crystal; symmetry; system; functional; result
LiTa0.25Nb0.75O3; #161; configurationally random alloy; DFT-r2SCAN; "mean nearest neighbour distances (Nb–O) 2.00 Å; mean nearest neighbour distances (Ta–O) 2.00 Å"
Cu2Zn0.25Fe0.75GeSe4; I-42m; random alloy; DFT-r2SCAN; "mean nearest neighbour distances (Zn–Se) 2.47 Å; mean nearest neighbour distances (Fe–Se) 2.44 Å"
Ni0.875Zn0.125WO4; P2/c; random alloy; r²SCAN+U; "mean nearest neighbour distances (Ni–O) 2.07 Å; mean nearest neighbour distances (Zn–O) 2.09 Å"
Lu0.5Gd1.5O3; Ia-3; random alloy; DFT-r2SCAN; "mean nearest neighbour distances (Lu–O) 2.25 Å; mean nearest neighbour distances (Gd–O) 2.32 Å"
Pb0.733Cr0.267Te; Fm-3m; random alloy; r²SCAN+rVV10; "mean nearest neighbour distances (Pb–Te) 3.23 Å; mean nearest neighbour distances (Cr–Te) 2.98 Å"
La2NiPt0.75Mn0.25O6; P21/c; random alloy; r²SCAN+U; "mean nearest neighbour distances (Pt–O) 2.02 Å; mean nearest neighbour distances (Mn–O) 1.93 Å"
Nb0.25Zr0.75O2; #14; configurationally random alloy; DFT-r2SCAN; "mean nearest neighbour distances (Zr–O) 2.16 Å; mean nearest neighbour distances (Nb–O) 2.13 Å"
V3Si0.75Sn0.25; #223; configurationally random alloy; DFT-r2SCAN; "mean nearest neighbour distances (V–Si) 2.62 Å; mean nearest neighbour distances (V–Sn) 2.75 Å"